First-principles data

Task: estimate the r²SCAN result for Ni₉Ta₂Mg (P4/mmm).
Answer: net magnetic moment 0.00 μB per atom